{"formula": "Hg3Zn2S5", "sg": "R3m, no. 160", "xc": "DFT-LDA", "remark": "doubtful: it includes the strain energy of another functional's geometry", "enthalpy of formation [eV atom⁻¹]": -0.52}
{"formula": "Ta2Al3Ti2", "sg": "R-3m, no. 166", "xc": "PET-OMat-S (machine-learned potential)", "enthalpy of formation [eV atom⁻¹]": -0.09}
{"formula": "Pd2NiGe4", "sg": "R-3m, no. 166", "xc": "HSE06 hybrid DFT", "remark": "doubtful: it includes the strain energy of another functional's geometry", "enthalpy of formation [eV atom⁻¹]": -0.29}
{"formula": "TbPtAs", "sg": "F-43m", "xc": "BEEF-vdW", "enthalpy of formation [eV atom⁻¹]": -1.03}
{"formula": "Mg2Ni3As", "sg": "R-3m, no. 166", "xc": "vdW-DF2", "enthalpy of formation [eV atom⁻¹]": -0.30}
{"formula": "Al2Hf2O7", "sg": "C2/m", "xc": "DFT (PBEsol)", "enthalpy of formation [eV atom⁻¹]": -3.08}
{"formula": "calcium indium sulfide", "sg": "I422, no. 97", "xc": "MS2", "enthalpy of formation [eV atom⁻¹]": -1.02}
{"formula": "Re3S5Se", "sg": "P3m1, no. 156", "xc": "SevenNet-l3i5 (machine-learned potential)", "remark": "doubtful: it includes the strain energy of another functional's geometry", "enthalpy of formation [eV atom⁻¹]": -0.25}
{"formula": "GeGaSbSe", "sg": "P3m1", "xc": "r2SCAN+D3(BJ)", "enthalpy of formation [eV atom⁻¹]": -0.26}
{"formula": "C7H6BrN3O4S2", "sg": "P1, no. 1", "xc": "SevenNet-l3i5+D3(BJ) (machine-learned potential)", "enthalpy of formation [eV atom⁻¹]": -0.35}
{"formula": "PbMoSe4", "sg": "P-1, no. 2", "xc": "HSE06 hybrid DFT", "enthalpy of formation [eV atom⁻¹]": -0.37}
{"formula": "La3Cu2Ga2", "sg": "C2/m, no. 12", "xc": "r2SCAN+SOC", "remark": "doubtful: it includes the strain energy of another functional's geometry", "enthalpy of formation [eV atom⁻¹]": -0.45}
{"formula": "Mg3CdO4", "sg": "Pmmm, no. 47", "xc": "DFT (PBEsol)", "enthalpy of formation [eV atom⁻¹]": -2.31}
{"formula": "SnGe", "sg": "P63mc, no. 186", "xc": "AM05", "remark": "doubtful: it includes the strain energy of another functional's geometry", "enthalpy of formation [eV atom⁻¹]": 0.04}
{"formula": "Ag4TeO5", "sg": "I4, no. 79", "xc": "DFT (PBEsol)", "enthalpy of formation [eV atom⁻¹]": -0.36}
{"formula": "Be2HgZnS4", "sg": "Cm, no. 8", "xc": "DFT (PBEsol)", "enthalpy of formation [eV atom⁻¹]": -0.70}